Calculated properties

| Compound | Space group | Case | Functional | Result |
|---|---|---|---|---|
| Cd2SeTe2Zn | Cmc21, no. 36 | Al replacing Zn (Al_{Zn}), in the growth environment that most promotes this defect | r²SCAN+rVV10 with HSE06 band edges | formation energy at the VBM for charge state +1 -0.99 eV; formation energy at the VBM for charge state 0 0.75 eV |
| AlBa2NbO6 | Fm-3m, no. 225 | Al vacancy (V_{Al}), in the growth environment that most promotes this defect | r²SCAN with HSE06 band edges | defect formation energy at mid-gap 1.14 eV |